Calculations on AuAlS2 in I-42d with HSE06 yield a formation energy of -0.71 eV/atom. Calculations on RhIn2 in No. 123 with WC (remark: doubtful) yield a density of states within about 0.2 eV of the Fermi level of 0.501 states/eV per atom. With rVV10, we obtain for HfPt2S2Se4 in No. 12 a lowest optical phonon at the zone centre (negative if imaginary) of -36.89 cm⁻¹. With r2SCAN0, we obtain for Cs2Y2MgZnSe6 in Amm2 a computed band gap of 4.27 eV. With MACE-MPA-0 (machine-learned potential), we obtain for Bi2Te2Se in Immm a lowest optical phonon at the zone centre (negative if imaginary) of -46.18 cm⁻¹. With LDA, we obtain for chalcopyrite-ordered GaAs0.5Sb0.5 a highest zone-centre vibration of the computed cell of 260.8 cm⁻¹. With optB88-vdW, we obtain for TiRuSi in No. 107 a density of states within about 0.2 eV of the Fermi level of 0.686 states/eV per atom and a mean Fermi velocity of 2.469 10⁵ m/s. Calculations on BaCaBeSb2 in Cmc21 with N12 yield a lowest optical phonon at the zone centre (negative if imaginary) of 50.69 cm⁻¹. Calculations on ordered Zn0.5Hg0.5Te in No. 156 (-3% isotropic strain within the (11-20) plane) with r2SCAN yield a volume of 31.0 Å³/atom. Calculations on NaPtPS2O2 in No. 46 with PBEsol yield a volume of 22.0 Å³/atom. Calculations on IrAsTe in No. 198 with HSE06 yield a computed band gap of 1.47 eV. With PBEsol, we obtain for Ga4AlP4Sb in No. 44 (-2% isotropic strain within the (001) plane) (remark: without LO-TO splitting) a highest zone-center phonon frequency of 448 cm-1. Calculations on MgTe in Fm-3m with r2SCAN (remark: doubtful: two programs disagree under PBEsol) yield a mean lattice thermal conductivity at 300 K of 5.102 W/(m K) and a mean lattice thermal conductivity at 300 K with a single isotope of each element of 5.189 W/(m K). Calculations on ZrAuGa in F-43m with LMBJ yield a mean electron effective mass of 0.44 m_e. With r2SCAN+rVV10, we obtain for YInI4 in No. 12 a volume of 42.6 Å³/atom. Calculations on ordered VGe0.5Si1.5 in No. 38 with PBEsol (remark: without LO-TO splitting) yield a highest zone-center phonon frequency of 382 cm-1. With PBEsol, we obtain for Ta2Ru in No. 139 a density of states within about 0.2 eV of the Fermi level of 0.882 states/eV per atom, a mean Fermi velocity of 3.890 10⁵ m/s, a shear modulus (Hill average) of 79.36 GPa, a Young's modulus (Hill average) of 215.8 GPa, an elastic constant C11 of 327.5 GPa and an elastic constant C12 of 268.7 GPa. Calculations on In3GaBi4 in P-4m2 with PBEsol yield a lowest optical phonon at the zone centre (negative if imaginary) of 19.18 cm⁻¹. With PBEsol, we obtain for Sc2HfNbO in No. 123 (remark: without LO-TO splitting) a highest zone-center phonon frequency of 475 cm-1. With HSE06+BSE, we obtain for rock-salt CaO in Fm-3m a binding energy of the lowest direct exciton of 0.490 eV, an energy of the lowest bright exciton of 5.141 eV and a refractive index at 589 nm with excitons of 2.046. Experiment gives it a refractive index of 1.83 (cubic, at 589 nm, light microscopy). Calculations on C15 TiCo2 in No. 227 (+2% isotropic strain within the (110) plane) with MEAM (force field) (remark: without LO-TO splitting) yield a highest zone-center phonon frequency of 382 cm-1. Calculations on CaCr2As2 in No. 164 with PET-OMat-S (machine-learned potential) (remark: not the ground state) yield a formation energy of -0.35 eV/atom. Calculations on Mo5Ir in No. 65 with r2SCAN+SOC yield a formation energy of 0.08 eV/atom. With r2SCAN, we obtain for B2AsSb in No. 160 (uniaxial strain ∥ [1-100]: +1.5%) a mean transverse strain of -0.201 %. With r2SCAN, we obtain for Cu2CdGeSe3Te in No. 8 (uniaxial strain ∥ [010]: -1%) (remark: without LO-TO splitting) a highest zone-center phonon frequency of 255 cm-1. With SevenNet-0 (machine-learned potential), we obtain for Cs2ZnO2 in Ibam a shear modulus (Hill average) of 6.97 GPa, a Young's modulus (Hill average) of 18.93 GPa, a Poisson's ratio (Hill average) of 0.358, a longitudinal speed of sound in a polycrystal of 2.481 km/s, a transverse speed of sound in a polycrystal of 1.167 km/s and an elastic Debye temperature of 136.4 K. Calculations on WPtGe in No. 129 with LDA yield a formation energy of -0.06 eV/atom. With PBEsol, we obtain for ordered BaSe0.25Te0.75 in No. 47 (at p = 6 GPa) (remark: doubtful) a mean electronic relative permittivity of 6.936 and a long-wavelength refractive index (mean over directions) of 2.634. With PBEsol, we obtain for indium disilicate in No. 14 a formation energy of -2.31 eV/atom. Calculations on Cd3ZnTe4 in Amm2 with PBEsol yield a volume of 32.5 Å³/atom. With LDA, we obtain for CaS3 in Aea2 a volume of 20.4 Å³/atom. Calculations on Sr2MnMgO2Se2 in No. 8 with PET-OMat-S (machine-learned potential) yield a bulk modulus of 53 GPa.